Computed values

HSE06 gives a neutral vacancy on the Au sublattice (VAu) (site 1 of 2) in monoclinic Sr$_{2}$Au$_{6}$AgZn (C2/m) (supercell of 30 atoms) a DOS within ~0.4 eV of E$_{F}$ of 0.312 states/eV per atom.
PBEsol predicts that a (0001)-oriented hexagonal YH$_{3}$O$_{3}$ surface (5.2 Å thick film) has an ionization potential (IP) of 5.66 eV.
LDA gives PtBiAs (P213) a calculated band-gap energy of 0.00 eV.
r2SCAN predicts that orthorhombic NiZn$_{5}$ (Amm2) has a calculated band-gap energy of 0.00 eV.
SG4 gives the (001) surface of B-Ta2O5 (C2/c) (8.0 Å film) a calculated band-gap energy of 2.96 eV. In experiments on bulk Ta2O5 (phase not stated), the band gap is 4.2 eV (300 K).
optB88-vdW gives a sheet of Y2CBr2 (R-3m) (2 layers) a CBM depth below vacuum of 5.19 eV.
SG4 gives orthorhombic La$_{2}$CuGa$_{4}$Al$_{3}$ (C222) a DOS within ~0.4 eV of E$_{F}$ of 0.322 states/eV per atom.
r2SCAN gives Cd at the Tc position (Cd$_{Tc}$) in cubic VTc (Pm$\bar{3}$m) (on 1 of 16 sublattice sites) an a-axis length of 3.017 angstrom, a mean dopant-site bond length (CN = 8) of 2.691 angstrom and a change in average atomic volume of 1.157 %.